Simulation summary

Calculations on hexagonal Ag₂LaZn₃ [P6/mmm] with AM05 yield a theoretical band-gap energy of 0.00 eV.
With WC, we obtain for orthorhombic TaRu [Pmmn] (on the lattice of MoRu) a theoretical band-gap energy of 0.00 eV.
Calculations on RaMg2TeS2 [Immm] with HSE06 yield a theoretical band-gap energy of 2.24 eV.
With HSE06, we obtain for trigonal WRe₂O₈ [P3̄m1] a theoretical band-gap energy of 0.00 eV.
Calculations on orthorhombic Ta₃Cr [Immm] (on the lattice of V3Cr) with PBEsol yield a theoretical band-gap energy of 0.00 eV.
With HSE06, we obtain for tetragonal K₂TlInCl₈ [I4̄] (at 3 GPa) a theoretical band-gap energy of 4.00 eV.
Experiment gives B6As (R-3m) a band gap of 3.47 eV. With r²SCAN, we obtain for icosahedral boron arsenide (B₆As) a theoretical band-gap energy of 2.88 eV.
With r2SCAN+SOC, we obtain for orthorhombic YZrAg₂ [Amm2] a theoretical band-gap energy of 0.00 eV.
With HSE06, we obtain for monoclinic Zn₂CdHgS₃Se [Pm] (-2.4% biaxial strain in the (001) plane) a theoretical band-gap energy of 1.52 eV.
Experiment gives unstrained CaO (NaCl type, Fm-3m) a band gap of 7.0 eV (approximate value). Calculations on CaO (-3% biaxial strain in the (111) plane, other dimensions held) with LDA (VWN) yield a theoretical band-gap energy of 3.40 eV.
With HSE06, we obtain for orthorhombic TaNbRh₂In [Cmcm] a theoretical band-gap energy of 0.00 eV.
With PBEsol+U, we obtain for tetragonal CaCo₂Ge₂ [I4/mmm] (on the lattice of BaCo2Ge2) a theoretical band-gap energy of 0.00 eV.
Calculations on wulfenite (PbMoO₄) with DD-RSH-CAM yield a theoretical band-gap energy of 4.49 eV.
With PBEsol, we obtain for orthorhombic BaO₂ [Immm] a theoretical band-gap energy of 1.93 eV.
With rMGGAC, we obtain for rhombohedral Hg₄SSeTe₂ [R3̄m] (at 1.5 GPa) a theoretical band-gap energy of 0.00 eV.
Calculations on tetragonal Sc₃RuAg₂ [P4/mmm] (-1% uniaxial strain along [001]) with HSEsol yield a theoretical band-gap energy of 0.00 eV.
Calculations on HfZr2Ru3 [P4/mmm] (-3% uniaxial strain along [001]) with HSE06 yield a theoretical band-gap energy of 0.00 eV.
With vdW-DF2, we obtain for MgTeSe4 [P2/c] a theoretical band-gap energy of 0.00 eV.
Calculations on monoclinic InSbSeTe₂ [C2/m] (+3% uniaxial strain along [010], other dimensions held) with HISS yield a theoretical band-gap energy of 0.49 eV.
Calculations on Y2ZnPt3 [R-3m] with HISS yield a theoretical band-gap energy of 0.00 eV.
Calculations on tI16-B₂CO with DD-RSH-CAM yield a theoretical band-gap energy of 5.04 eV.
With HISS, we obtain for tetragonal AuAg₂In [I4/mmm] a theoretical band-gap energy of 0.00 eV.
Calculations on tetragonal Ti₄AuCu [P4/mmm] with HSE06 yield a theoretical band-gap energy of 0.00 eV.
With PBEsol, we obtain for orthorhombic Ag₄ZnCuAl₂ [Cmmm] a theoretical band-gap energy of 0.00 eV.